Task: estimate the PBE0@PBE result for the (11-20) surface of Ge3SSeTe (P3m1) (9.9 Å film).
Answer: computed minimum direct energy gap 1.706 eV